DFT results

LaMg₂InSn [No. 63] by r²SCAN -> mean La Bader volume 26.3 Å3, mean Mg Bader volume 11.5 Å3, mean In Bader volume 38.6 Å3, mean Sn Bader volume 43.8 Å3